Ba2AlSiP (space group P21/m), (010) surface, 17.3 Å film | optB88-vdW (remark: doubtful: it includes the strain energy of another functional's geometry) | surface energy γ: 0.84 J m-2
Sr3Zn2Sn4 (space group C2/m, #12) | HSE06 | DOS within ~0.2 eV of EF: 0.183 states/eV per atom
Rh5AuIn4 (space group P4/mmm, #123), neutral V_In (14-fold site), 40-atom supercell | r2SCAN | DOS within ~0.4 eV of EF: 0.582 states/eV per atom
CaMgAgGa (space group F-43m), (110) surface, 12.2 Å film | HSEsol (remark: doubtful: it includes the strain energy of another functional's geometry) | surface energy γ: 0.78 J m-2
ReCr2O6(100) (space group P4_2/mnm, #136), 9.0-Å-thick slab | r2SCAN+rVV10 (remark: doubtful: it includes the strain energy of another functional's geometry) | surface energy γ: 1.95 J m-2
Ti3W4, thin (0001)-oriented layer, ~13 Å slab cut parallel to the {111} planes of the cubic parent structure | HSE06 | calculated electronic band gap: 0.00 eV
Pt6Ag5 (space group C2/m, #12) | r2SCAN | V/N: 16.0 Å³/atom
IrGa2(10-10) (space group P-62m, #189), 6.1-Å-thick slab | r2SCAN (remark: doubtful) | DOS within ~0.2 eV of EF: 0.567 states/eV per atom
PdPtAg7 (space group P-6, #174) | LAK (remark: doubtful: it includes the strain energy of another functional's geometry) | E_f: 0.03 eV/atom
Cd3Zn2Te4Se (space group Cm, #8) | Stillinger-Weber (force field) | bulk elastic modulus: 51 GPa
MoCr (space group Pm-3m), (110) surface, 8.4 Å film | LDA | E_vac − EF: 4.98 eV
ZrFe2Si (space group Fm-3m, #225), neutral Fe_Si, 32-atom cell, chemical potentials of the pure elements | OFR2 (remark: doubtful: it includes the strain energy of another functional's geometry) | formation energy E_f: 2.53 eV
GeBiSbTe4 (space group Pm, #6), nanosheet, 1L | LDA | calculated smallest direct gap: 0.517 eV; vs experimental value: bulk GeBiSbTe4 (trigonal, R-3m): band gap = 0.2 eV
BaAgP (space group P63/mmc), (11-20) surface, 8.9 Å film | HSE06 | average nearest-neighbor distance ⟨dNN⟩: 2.729 Å | film thickness measured between the outermost atomic centers: 6.721 Å | min. internuclear distance: 2.447 Å
Pd2P (space group Cmc21), Te substituting for P (9-fold site), 8.33% Te | HSE06 | DOS within ~0.4 eV of EF: 0.250 states/eV per atom
Cu3GeO4, thin (010)-oriented layer, thickness: approx. 11 Å, indexing: ordered cell | PBEsol | near-EF spin polarization: -57.75 % | largest on-site spin moment: 0.321 Bohr magnetons